Calculated properties

Crystal  Case  Method  Remark  Surface stress along the cell's 7.18 Å edge (positive if tensile) [N/m]  Surface stress perpendicular to the cell's 7.18 Å edge (positive if tensile) [N/m]  Magnitude of the shear surface stress along the cell's 7.18 Å edge [N/m]
a free-standing (111) film of 5 cation layers cut from non-polar orthorhombic (Pbcn) Hf0.5Zr0.5O2  indexed on a 4.9 × 5.7 × 5.2 Å cell, Hf and Zr in alternate planes, bare  r2SCAN+rVV10  not checked against measurements; it may have no barrier to the lower form; only metastable  1.79  1.65  0.54